Calculated properties

Q: What does r2SCAN+rVV10 give for hexafluoroacetylacetone (enol) adsorbed on Si(100)-(2×1), with one Cl on each dimer atom (non-dissociative adsorption, θ = 0.85 nm⁻²) (remark: not checked against measurements)?
A: The binding energy to the surface (negative if bound) is -0.42 eV.

Task: estimate the vdW-DF2 result for the NH2 adsorption complex on clean Cu(111) (non-dissociative adsorption, θ = 1.14 nm⁻²) (remark: the same calculation in r2SCAN+rVV10 missed its lab check).
Answer: binding energy to the surface (negative if bound) -2.09 eV

Task: estimate the optB88-vdW//rev-vdW-DF2 result for atomic F adsorbed on Si-terminated C49-TiSi2(021) (axes a < c < b) (remark: the same calculation in rev-vdW-DF2 missed its lab check).
Answer: ΔE_ads (negative for stable adsorption) -5.19 eV and formation energy w.r.t. HF(g) + H2(g) -1.40 eV

Task: estimate the HSE06-D3//r2SCAN+rVV10 result for Ru(EtCp)2 adsorbed on a free monolayer of h-BN (non-dissociative adsorption, θ = 0.74 nm⁻²) (remark: not checked against measurements).
Answer: binding energy to the surface (negative if bound) -0.76 eV

Q: What does ωB97M-V//r2SCAN+rVV10 give for InCl3 adsorbed on hydroxylated bixbyite In2O3(111), with 3.4 bridging OH per nm² (coverage 0.56 per nm², intact) (remark: not checked against measurements; counts from the monomer, though the vapour can be largely dimers)?
A: The binding energy to the surface (negative if bound) is -2.74 eV.

Task: estimate the vdW-DF2 result for NH3 adsorbed on bare Rh(111) (coverage 1.01 per nm², intact) (remark: the same calculation in r2SCAN+rVV10 missed its lab check).
Answer: binding energy to the surface (negative if bound) -0.86 eV

Task: estimate the rev-vdW-DF2 result for Al(CH3CH(CH2)CH3)3 adsorbed on Al-terminated θ-CuAl2(001) precovered with 1.6 dmap per nm² (1.83 nm² cell, dmap: 1-dimethylamino-2-propoxide) (remark: this method missed its lab check on clean surfaces; an adsorbed state may be short-lived; only a state on top of the layer, and a chemisorbed one may have been missed; it may split as it lands).
Answer: ΔE_ads (negative for stable adsorption) -0.75 eV

Task: estimate the RPBE//rev-vdW-DF2 result for Si2H6 on Si-precovered Ru(0001) (11.8 Si/nm²) (lateral cell area: 1.02 nm²) (remark: the same calculation in rev-vdW-DF2 missed its lab check on clean surfaces; the layer has a lower arrangement that the search missed).
Answer: ΔE_ads (negative for stable adsorption) 0.22 eV

Q: What does rev-vdW-DF2 give for CH3CH(CH3)OH on F-precovered Ir(111) (11.6 F/nm²) (lateral cell area: 1.03 nm²) (remark: this method missed its lab check on clean surfaces)?
A: The ΔE_ads (negative for stable adsorption) is -2.29 eV and the change in adsorbate binding energy from the clean surface (positive = weakened, negative = strengthened) is -1.42 eV.

Task: estimate the RPBE//rev-vdW-DF2 result for atomic Cl adsorbed on Co/Si-terminated CoSi(100) precovered with 8.5 Cl per nm² (lateral cell area: 1.17 nm²) (remark: the same calculation in rev-vdW-DF2 missed its lab check on clean surfaces; the surface itself rearranges; the layer rearranges into a higher form than its reference, and a lower one may exist).
Answer: ΔE_ads (negative for stable adsorption) -1.20 eV and change in adsorbate binding energy from the clean surface (positive = weakened, negative = strengthened) 1.81 eV

Q: What does r2SCAN+rVV10 give for atomic H adsorbed on amorphous HfO2 with 6.7 F per nm² (coverage of 0.84 × 10¹⁴ cm⁻²) (remark: not checked against measurements; one small patch, and a learned potential made the glass; the surface is metastable, as it has a lower form)?
A: The binding energy to the surface (negative if bound) is -0.85 eV and the adsorption energy per half H2 molecule consumed, free H2 as reference is 1.48 eV.

Q: What does RPBE-D3//r2SCAN+rVV10 give for SiMe3F adsorbed on fluorinated α-Al2O3(0001), with 15.3 bridging F per nm² (coverage 0.73 per nm², intact) (remark: not checked against measurements)?
A: The binding energy to the surface (negative if bound) is -0.31 eV.